Calculated properties

revTPSS gives W2AlGaSe8 (Cm) an energy of mixing from WAlSe4 and WGaSe4 in the C2/m structure of 0.593 meV/atom.